[rev-vdW-DF2] amorphous SiO2 with 4.1 OH/nm², band of the skeletal bend at Si bonded to C and three O (mixed with the antisymmetric Si-O stretch of O bonded to C and Si; one mode per cell) at the reacting site after the step O-H* + Si(nPr)(OMe)3 → O-Si(nPr)(OMe)2* + MeOH, cell area 1.5 nm² (remark: not checked against measurements; one small patch, and a learned potential made the glass; the product may have lower forms): infrared intensity (per cell, field normal to the surface) = 0.0 km/mol
[rev-vdW-DF2] H/Si(001)-(2×1), band of the Ge-B stretch of BH2 bonded to two Ge (mixed with the skeletal bend at GeH bonded to B, Ge and two Si; the higher in wavenumber of 2 such; one mode per cell) at the reacting site after the step BH3(g) + H* → BH2* + H2(g) (at a surface Ge atom next to Ge), cell area 2.4 nm² (remark: not checked against measurements; the product may have lower forms): infrared intensity (per cell, field normal to the surface) = 0.3 km/mol